C15b SnCu4Mg | DFT (PBEsol) | lattice constant a 6.970 Å; vs measured: a = 7.044 Å (cubic, ordered Cu2Mg (C15) type, X-ray diffraction)
antimony(III) telluride (Sb2Te3) in R-3m, sheet, 3L | DFT (LDA) | electron affinity 4.36 eV
CuAuGe2 in P-3m1 | DFT (PBEsol) | theoretical band-gap energy 0.00 eV
AlIn4GaTe3Se3, sheet | DFT (r2SCAN) | avg. NN distance rNN 2.591 Å | thickness d from the bottommost to the topmost atom 5.485 Å | lattice constant a 7.106 Å | b 12.32 Å | In–neighbour distance averaged over the 4 closest atoms 2.753 Å | Al–neighbour distance averaged over the 4 closest atoms 2.577 Å
Ti2CN in R-3m, (11-20) surface, 9.1 Å film | WC | work function φ 3.37 eV
Ge3Si3N8 in C2, Ga on the Ge site (GaGe) (site 1 of 2), sublattice concentration 1/6 | SCAN (remark: doubtful: it includes the strain energy of another functional's geometry) | substitution energy E_sub 0.80 eV
Ga3AlAs4 in Cm, (010) surface, 4.1 Å film | HSE06@PBE | electron affinity 3.44 eV
α-niobium subcarbide in Pnma | DFT (PBE) | DOS within ~0.4 eV of EF 0.458 states/eV per atom
GaInO3 in P1, Al on the Ga site (AlGa) (4-fold site), sublattice concentration 1/6 | rSCAN (remark: doubtful: it includes the strain energy of another functional's geometry) | substitution energy E_sub -2.80 eV
CoAgAl2 in P4/mmm | DFT (r2SCAN) | net spin moment 0.15 μB per atom
PdCoSi2(001) surface in P21, 13.8-Å-thick slab | revPBE (remark: doubtful: it includes the strain energy of another functional's geometry) | E_surf 1.11 J/m^2
Sb2SeTe2 in R3m, sheet, 3L | r²SCAN+D3(BJ) (remark: doubtful) | valence band maximum below the vacuum level 5.53 eV
Cu3TeS3Cl in R3m | hybrid DFT (HSE06) | theoretical max. energy gap near EF 1.906 eV | theoretical energy gap between occupied and unoccupied states 1.906 eV
face-centered cubic elemental silver(001) surface, 12.4-Å-thick slab | RPBE+D3 | DOS within ~0.2 eV of EF 0.271 states/eV per atom
Rh4CdZnO8 in F-43m | DFT (LDA) | GH 47.04 GPa | aggregate Young's modulus Y (VRH) 131.6 GPa | highest Gamma-point phonon wavenumber of the calculated cell 683.4 cm^-1 | enthalpy of mixing ΔH_mix from the Fd-3m end members ZnRh2O4 and CdRh2O4 13.82 meV per atom | Poisson's ratio from the Hill-averaged bulk and shear moduli 0.398 | aggregate compressional wave velocity VP 6.060 km s⁻¹
WC in P63mc, (10-10) surface, 10.8 Å film | DFT (PBE) | theoretical band-gap energy 0.00 eV; vs measured: bulk WC (P-6m2): band gap = 0 eV (a metal, no gap)
CaCo2As2 in I4/mmm, (101) surface, 11.0 Å film | DFT (PBEsol) | avg. NN distance rNN 2.388 Å | z_max − z_min of the slab's atomic positions 10.20 Å | minimum atomic pair distance r_min 2.197 Å
InAlNSb in P3m1, (11-20) surface, 3.9 Å film | DFT (PBEsol) | valence band maximum below the vacuum level 5.14 eV
Ti2ZrBa3O9 in P-3m1, neutral interstitial O (O(i)), 30-atom cell, μi = μi(pure element) | MACE-MPA-0 (machine-learned potential) | formation energy E_f 3.99 eV
Cd3ZnS4 in P-43m, neutral S vacancy, 32-atom cell | B3LYP | theoretical max. energy gap near EF 3.062 eV | theoretical energy gap between occupied and unoccupied states 3.062 eV
NiPd, (110) film, slab thickness ca. 9 Å, Miller indices {100} in the underlying cubic lattice, Ru substitution at the outermost Pd positions | DFT (PBEsol) | theoretical band-gap energy 0.00 eV
CoFe in R-3m, (10-10) surface, 4.3 Å film | DFT (PBEsol) (remark: doubtful) | DOS within ~0.2 eV of EF 1.139 states/eV per atom
Ga5PAs4(11-20) surface in R3m, 4.0-Å-thick slab | LAK (remark: doubtful: it includes the strain energy of another functional's geometry) | E_surf 0.55 J/m^2
GeSi9 in Cm, P on the Si site (PSi) (site 6 of 9), sublattice concentration 1/27 | DFT (PBEsol) | theoretical max. energy gap near EF 0.569 eV | theoretical energy gap between occupied and unoccupied states 0.000 eV
Al3PAs2 in P3m1 | HSEsol | theoretical direct gap Eg,dir 2.993 eV
Ru2TiTa(100) surface in Pmma, 6.6-Å-thick slab | DFT (PBEsol) | DOS within ~0.2 eV of EF 0.785 states/eV per atom
MgCd2ZnS4 in P3m1, (11-20) surface, 8.0 Å film | HSE06@PBE | electron affinity 3.58 eV
SnPb3SeTe3 in P4/mmm | SevenNet-0 (machine-learned potential) | stiffness matrix element C44 11.81 GPa | Poisson's ratio from the Hill-averaged bulk and shear moduli 0.276 | aggregate compressional wave velocity VP 3.018 km s⁻¹ | transverse acoustic velocity vT in polycrystalline form 1.678 km s⁻¹ | θD^el 172.5 K
Bi2Sb2SeTe5 in C2/m | r²SCAN+rVV10 (remark: doubtful: it includes the strain energy of another functional's geometry) | E_form -0.22 eV/atom
trigonal Te in P3121, (0001) surface, 11.9 Å film | r²SCAN+rVV10 | electron affinity 5.00 eV; vs measured: Te (P3121): electron affinity = 4.44 eV (298 K)
Y2GaSn2As in Amm2, (010) surface, 8.8 Å film | DFT (PBE) | DOS within ~0.2 eV of EF 0.455 states/eV per atom
zinc metaphosphate (ZnP2O6) in C2/c, (001) surface plane, 7.1-Å-thick slab | PW91 | electron affinity 4.56 eV